a mean-field microkinetic model on optB88-vdW//rev-vdW-DF2 (worse than guessing on published processes) predicts that thermal ALD of platinum on the (111) surface of Pt from trimethyl(cyclopentadienyl)platinum(IV) and then O2 (doses: 10 Pa for 2 s then 100 Pa for 10 s, with 5 s purges) (remark: this model missed its lab check; the precursor already loosens a ligand as it lands; the model has no sink for the precursor's carbon, so any that stays limits growth; self-limited growth, with solid C favoured) has a net Pt growth per cycle (200 °C) of 1.9 atoms/nm².